DFT results

formula, method, remark, result
a single Cu adatom on two layers of pseudomorphic Ti on Ta(110), r2SCAN+rVV10, not checked against measurements; the added element's arrangement is assumed, hopping diffusion barrier in the easiest direction 0.134 eV
single Ru atom adsorbed on a pseudomorphic Nb bilayer on W(110), PBEsol, not checked against measurements; the added element's arrangement is assumed, hopping diffusion barrier in the easiest direction 0.420 eV
Cu/Rh(110) (single adatom), r2SCAN+rVV10, this method missed its lab check on barriers; the slab's magnetism may be an artefact, hopping diffusion barrier in the easiest direction 0.492 eV; hopping diffusion barrier in the second easiest direction 1.261 eV; barrier for exchange with a surface atom 0.877 eV
a single Mo adatom on Cu(111) under 1.5% of biaxial compression, RPBE, not checked against measurements, hopping diffusion barrier in the easiest direction 0.017 eV
Ni/Mo(110) (single adatom), RPBE, the same calculation in r2SCAN+rVV10 missed its lab check on barriers, hopping diffusion barrier in the easiest direction 0.380 eV
a single Ru adatom on Ru(0001) with Ge in a quarter of its top layer, RPBE, not checked against measurements; the added element's arrangement is assumed, hopping diffusion barrier in the easiest direction 0.504 eV; barrier for exchange with a surface atom 0.663 eV
Mo/Pt(111) (single adatom), r2SCAN+rVV10, this method missed its lab check on barriers; the program warned about an electronic state, hopping diffusion barrier in the easiest direction 0.416 eV
a single Ru adatom on Co(0001) with a quarter monolayer of S, RPBE, not checked against measurements; the added element's arrangement is assumed, hopping diffusion barrier in the easiest direction 0.728 eV
a single N adatom on Al(111), RPBE, the same calculation in r2SCAN+rVV10 missed its lab check on barriers, hopping diffusion barrier in the easiest direction 0.790 eV
one Ru adatom on Si(111):F (one F on each surface Si), HSE06//r2SCAN+rVV10, "the same calculation in r2SCAN+rVV10 missed its lab check on barriers; it lies within the top layers, so is no ordinary adatom; may depend on the cell and k-mesh; assumes that the spin changes freely along the path; an idealized termination", hopping diffusion barrier in the easiest direction 1.431 eV
single Ag adatom on Ag(111) with 1.5% in-plane biaxial compression, r2SCAN+rVV10, not checked against measurements, hopping diffusion barrier in the easiest direction 0.054 eV
a single Mo adatom on Ti(0001) under 1.5% of biaxial compression, PBEsol, not checked against measurements; a lower route may have been missed; the program warned about an electronic state; functionals disagree on its spin, hopping diffusion barrier in the easiest direction 0.231 eV
a single Mo adatom on Ir(111) under 1.5% of biaxial tension, RPBE, not checked against measurements, hopping diffusion barrier in the easiest direction 0.584 eV
single Ge adatom on monolayer MoS2, r2SCAN+rVV10, this method missed its lab check on barriers; functionals disagree on its spin, hopping diffusion barrier in the easiest direction 0.249 eV
isolated Ge adatom on graphene, PBEsol, the same calculation in r2SCAN+rVV10 missed its lab check on barriers, hopping diffusion barrier in the easiest direction 0.042 eV
a single H adatom on bare β-Si3N4(0001), r2SCAN+rVV10, "this method missed its lab check on barriers; the surface is metastable, as it has a lower form", hopping diffusion barrier in the easiest direction 2.266 eV
Hf/Ni(111) (single adatom), r2SCAN+rVV10, this method missed its lab check on barriers, hopping diffusion barrier in the easiest direction 0.120 eV
a single Ni adatom on monolayer WSe2, r2SCAN+rVV10, this method missed its lab check on barriers, hopping diffusion barrier in the easiest direction 1.064 eV
single Ge adatom on uncoated TiN(100), RPBE, the same calculation in r2SCAN+rVV10 missed its lab check on barriers; the program warned about an electronic state, hopping diffusion barrier in the easiest direction 0.695 eV
lone W adatom on an octahedrally coordinated (1T) HfS2 monolayer, HSE06//r2SCAN+rVV10, the same calculation in r2SCAN+rVV10 missed its lab check on barriers, hopping diffusion barrier in the easiest direction 1.221 eV
single Mo adatom on uncoated GaAs(110), r2SCAN+rVV10, "this method missed its lab check on barriers; the search for paths was incomplete; it may sink or react before it hops; a saddle lies slightly off the traced path; it lies within the top layers, so is no ordinary adatom; functionals disagree on its spin", hopping diffusion barrier in the easiest direction 0.853 eV; hopping diffusion barrier in the second easiest direction 1.680 eV